[r2SCAN+rVV10] amorphous InGaZnO₄ slab bearing 6.9 OH per square nanometer of surface, band of the O-H stretch of hydrogen-bonded OH bonded to Si (one mode per cell) at the reacting site after the step O-SiH3* + H2O → O-SiH2(OH)* + H2 (earlier: SiH3(NiPr2) binds at O-H and loses NiPr2 as HNiPr2), 1.2 nm² supercell (remark: such values missed their lab check in r2SCAN+rVV10; one small patch, and a learned potential made the glass; the product may have lower forms): harmonic wavenumber = 3064 cm⁻¹, harmonic vibrational frequency upon H-to-D isotopic substitution = 2238 cm⁻¹
[PBE0-D3(BJ)/SMD//B3LYP-D4 with no outer waters] aqueous conversion of [Bi(C6H4O7)(H2O)3]⁻ (distorted pentagonal pyramidal, singlet, ligand bound by 1 alcohol O and 2 carboxyl O) to [Bi(C6H4O7)(H2O)2]⁻ (square pyramidal, singlet, ligand bound by 1 alcohol O and 2 carboxyl O), balanced by liquid water; ligand, in any protonation state: citrate (remark: not checked against measurements): standard Gibbs free energy change at 25 °C = -11.6 kJ mol⁻¹
[r2SCAN+rVV10] hydroxylated h-La₂O₃(0001) (10.0 OH nm⁻²), band of the bend of OH bonded to three La (the highest in wavenumber of 4 such; one mode per cell) at the reacting site before the step O-H* + HfCl4 → O-HfCl3* + HCl, 1.2 nm² supercell (remark: such values missed their lab check in r2SCAN+rVV10; one of several forms of this termination): harmonic wavenumber = 736 cm⁻¹, harmonic vibrational frequency upon H-to-D isotopic substitution = 531 cm⁻¹
[TASK on r2SCAN geometries] MgZnO₂ (space group 26, Pmc2₁) with an Nb concentration of 6.6×10²⁰ cm⁻³ on Zn sites (3.12% of them), ordered alloy, periodic dopants in charge state q = 0, undoped lattice parameters from r2SCAN, w/o SOC (remark: not checked against measurements): Nb contribution to the conduction band minimum = 1.3 %, E_c(minority spin) − E_c(majority spin) = 0.051 eV
[optB88-vdW//rev-vdW-DF2] Al(CH₃)₃ adsorbed on the Al/Ni-terminated (110) surface of NiAl precovered with 1.2 iPr-dad per nm², 1.64 nm² cell, iPr-dad: 1,4-diisopropyl-1,4-diazabutadiene (remark: the same calculation in rev-vdW-DF2 missed its lab check on clean surfaces; the clean surface's cell may differ in width): change in E_ads with respect to the pristine surface (positive = less strongly bound) = -0.24 eV
[r2SCAN meta-GGA] amorphous Ga-Zn oxide (Ga:Zn = 1:1), Ga atom (bonded to 4 O; 3.40 Å from the defect) at interstitial H (charge -1; as H on metal; nearest metals Ga at 1.6 Å, Zn at 2.1 Å, Ga at 2.9 Å, Zn at 3.0 Å and Zn at 3.3 Å) (remark: not checked against measurements; a learned potential made the glass; usually not the lowest form at this charge; without the cell's charged background, about 0.2 eV higher per unit of positive charge; with the core hole its sign may differ): initial-state Ga 1s core-level binding energy shift relative to the Ga average in the defect-free film = 0.28 eV, initial-state Ga 1s core-level binding energy shift relative to the same atom in the defect-free structure = 0.07 eV
[r2SCAN+rVV10 on rev-vdW-DF2 geometries] clean (001) surface of monoclinic HfO₂, ordered monolayer of the thiol C11H22S (R-SH → RS* + H*, R = undec-10-enyl, H* on a surface anion), molecules packed at 2.53 per nm², 2 to a cell (remark: this kind of calculation missed its lab check; such changes were mostly too negative; the surface may rebuild to a lower form; includes a rearrangement of the surface): vacuum level shift ΔE_vac on coating, excluding band bending = -0.44 eV
[DFT (PBEsol)] In_5 cluster on monolayer MoTe₂, lowest-energy structure found, unreacted with the surface (remark: the same calculation in r2SCAN+rVV10 missed its lab check; the program warned about an electronic state): cluster binding energy per atom vs. separated adatoms on the surface (positive = bound) = 0.58 eV, ΔE for detaching one adatom to infinite separation on the surface = 0.62 eV, per-atom atomisation energy of the adsorbed cluster into gas-phase atoms, leaving the clean slab = 1.87 eV, dissociation energy into adsorbed 3-atom and 2-atom clusters = 1.50 eV
[rev-vdW-DF2//r2SCAN+rVV10] H-saturated 3C-SiC(001) (2×1) surface, reaction NH2(g) + H* → NH3(g) (abstraction by a radical) at a surface Si atom, surface cell area 1.52 nm² (remark: r2SCAN+rVV10 missed its lab check on barriers; a higher saddle may lie on the way; an electron probably moves on adsorption; other bonds change too; the surface has already gained unpaired spins): transition-state energy relative to the adsorbed state = 1.76 eV
[LAK on r2SCAN geometries] InP (F-43m) with Tl on 6.25% of the In sites (1.2×10²¹ cm⁻³), periodic array of neutral dopants, at the undoped r2SCAN+rVV10 lattice, no spin-orbit coupling (remark: not checked against measurements): VBM shift upon doping, with host-core alignment = 0.033 eV, remaining spectral weight at the top of the valence band = 99 %, VBM weight on Tl = 2.0 %, ΔE_C on doping (host-core aligned) = -0.112 eV, spectral weight retained by the conduction band edge = 96 %, Tl contribution to the conduction band minimum = 7.4 %
[transition-state theory with Eckart tunneling on ωB97M-V//ωB97X-D3(BJ)] gas-phase oxygen transfer Rh(Me-amd)(CO)2 + N2O → RhO(Me-amd)(CO)2 + N2, Me-amd: N,N'-dimethylacetamidinate (remark: this method missed its lab check on rates; part of the path wasn't followed, so the barrier may be higher; a far lower saddle may exist): log10 per-collision reaction probability (HPL, 100 °C) = -28.3, log10 per-collision reaction probability (HPL, 200 °C) = -23.1, log10 per-collision reaction probability (HPL, 300 °C) = -19.7, log10 per-collision reaction probability (HPL, 400 °C) = -17.2
[r2SCAN on HSE06 geometries] monoclinic ZrO2 (P21/c), Ca on Zr's site next to a vacancy of O, charge -1, spin 1/2, on the O site with 3 Zr at a mean 2.09 Å, about C1 symmetry, nucleus: Zr with 6 O at 2.04 to 2.26 Å, with the most spin (remark: hardly checked against measurements for such a metal; much of the isotropic part may be the PAW potential's error; the isotropic part is numerically unsure by about 3 MHz; the orbital term is left out, and may be large; the isotropic part lacks core polarization; in a test radical the isotropic part was over 25% off the all-electron value): ⁹¹Zr isotropic hyperfine coupling constant = -94.1 MHz
[DD-r2SCAN] rutile TiO2 (P42/mnm), Co on Ti's site, net spin 1 μB at charge 0 and 2 μB at charge -1, in a metastable form at charge -1 (remark: the same atoms are lower as another defect; a lower electronic state was found; depends on the cell's size; the host also self-traps holes; such values missed their lab check): E_abs for hole photoemission to the valence band from q = 0 (vertical) = 1.96 eV
[PBE0-D3(BJ)//ωB97X-D3(BJ)] the gas-phase abstraction WO2Cl2 + SiCl3 → WO2Cl + SiCl4 (remark: the same calculation in ωB97M-V missed its lab check on activation energies; strong spin-orbit coupling is left out): enthalpy of activation at 298 K (doublet pathway, from separated reactants) = 9.4 kJ mol⁻¹
[rev-vdW-DF2//r2SCAN+rVV10] initially clean monoclinic WO₃(001) with 1.8 O per nm² each replaced by 2 Cl, reaction O(surface) + Cl2(g) → 2 Cl(surface) + 1/2 O2(g), surface unit cell of 1.08 nm² (remark: not checked against measurements): mean reaction energy between zero coverage and this coverage = 0.21 eV
[r2SCAN ΔSCF on r2SCAN+rVV10 geometries] bare InP(110), O atom (bonded to C, and to In of the surface; accepting an H bond from O) of intact adsorbed hexafluoroacetylacetone (enol), coverage 0.68 per nm² (remark: its lab check passed, but had no case like this): O 1s BE (vs. E_vac of the adsorbate-free surface, one-point calibration to experiment) = 536.09 eV